Simulation summary

According to r2SCAN+rVV10 on rescaled rev-vdW-DF2 geometries, the Al-terminated Al3Ti(110) slab with Sc substituted at one Al site 5.4 Å below the surface (remark: the same calculation in rev-vdW-DF2 missed its lab check on pure metals) has a substitution energy (Sc taken from solid Sc, Al returned to solid Al) of 1.17 eV.

At the DFT-r2SCAN level, substitutional Be on the Ti site in amorphous Ru50Ti50 (averaged over sites) (remark: not checked against measurements; a learned potential made the glass; only 1 site gave a value) shows a substitution energy (against bulk Be and bulk Ti) of 0.77 eV.

At the r2SCAN+rVV10 on rescaled rev-vdW-DF2 geometries level, the Ti5Si3(0001) slab with one H atom substituted at the Si site 2.6 Å below its Si/Ti-terminated surface (H displaced to one side of the vacant site, energy includes forming the vacancy) (remark: the same calculation in rev-vdW-DF2 missed its lab check on pure metals; the slab may have a lower magnetic state) shows a substitution energy (H taken from gaseous ½ H2, Si returned to solid Si) of 2.70 eV and a segregation energy (from the like site 5.1 Å deep, negative if this site is favored) of -0.42 eV.

At the RPBE on rescaled rev-vdW-DF2 geometries level, Sn_Si in NiSi(010) (Ni/Si-terminated, site depth 1.6 Å) (b < a < c setting) (remark: the same calculation in rev-vdW-DF2 missed its lab check on pure metals; metastable, as a structure with a displaced host atom lies lower) shows a substitution energy (Sn taken from solid α-Sn, Si returned to solid Si) of 1.38 eV and a segregation energy (from the like site 5.0 Å deep, negative if this site is favored) of -0.03 eV.

At the BEEF-vdW on rescaled rev-vdW-DF2 geometries level, Zr in place of one Si atom in the top plane of the Si-terminated IrSi(011) surface (axes b < a < c) (remark: the same calculation in rev-vdW-DF2 missed its lab check on pure metals) shows a substitution energy (Zr taken from solid Zr, Si returned to solid Si) of -0.11 eV.

At the rev-vdW-DF2 level, substitutional Zn on the Si site 4.6 Å below the Si/Ti-terminated C54-TiSi2(131) surface (cell edges a₀ < b₀ < c₀) (remark: this method missed its lab check on pure metals) shows a substitution energy (Zn taken from solid Zn, Si returned to solid Si) of 1.07 eV.

According to r2SCAN+rVV10 on rescaled rev-vdW-DF2 geometries, a single Pd-for-W substitution 5.1 Å under the terminating Si plane of tetragonal WSi2(112) (remark: the same calculation in rev-vdW-DF2 missed its lab check on pure metals) has a substitution energy (Pd taken from solid Pd, W returned to solid W) of 1.47 eV.

According to PBEsol on r2SCAN geometries, K on Ti's site in amorphous Ti38B25N37 (mean over sites) (remark: not checked against measurements; a learned potential made the glass) has a substitution energy (against bulk K and bulk Ti) of 4.16 eV.

At the PBEsol on r2SCAN geometries level, substitutional Au on the Ni site in amorphous Ni50Ta50 (averaged over sites) (remark: not checked against measurements; a learned potential made the glass; only 2 sites gave a value) shows a substitution energy (against bulk Au and bulk Ni) of 0.74 eV.

At the rev-vdW-DF2 level, Rh substituted for one Si atom 0.6 Å below the Si-terminated hexagonal MoSi2(10-11) surface (remark: this method missed its lab check on pure metals) shows a substitution energy (Rh taken from solid Rh, Si returned to solid Si) of 0.70 eV and a segregation energy (from the like site 4.5 Å deep, negative if this site is favored) of -0.69 eV.

According to rev-vdW-DF2, P_Si in ScSi(010) (Sc-terminated, site depth 2.1 Å) (c < a < b setting) (remark: this method missed its lab check on pure metals; run without spin, though it may be magnetic) has a substitution energy (P taken from gaseous PH3 minus 3/2 H2, Si returned to solid Si) of -0.96 eV.

At the rev-vdW-DF2 level, substitutional Mg at a lattice site 4.5 Å below the stepped Rh(211) surface (remark: this method missed its lab check on pure metals) shows a substitution energy (Mg taken from solid Mg, Rh returned to solid Rh) of -0.59 eV.